DFT results

According to HSE06 on r2SCAN+rVV10 geometries, tetragonal (P42/nmc) HfO2 with Cr on 12.5% of the cation sites and compensating vacancies on 3.12% of the O sites (stress-free, one quasi-random Hf28Cr4O62 cell) (remark: not checked against measurements; the tetragonal cell is distorted, and is tetragonal only on average) has a highest occupied energy level vs. that of the polar Pca2_1 polymorph, aligned on the anions of 0.31 eV and a ΔE_C relative to the polar Pca21 phase (aligned at the anions) of -0.46 eV.
According to rev-vdW-DF2, a bilayer of GaSe-type Ga2SeTe (Te-Ga-Ga-Se from the bottom) on SnSe2 in AbC BaaB stacking (sites lettered from the bottom, anions in capitals, strained to a common lattice) (remark: not checked against measurements; rough, as the gap is nearly or fully closed; sensitive to the choice of valence shells) has an energy relative to AbC AccA stacking of 16.74 meV per unit cell and a vdW gap d_vdW (atomic plane to atomic plane) of 3.230 Å.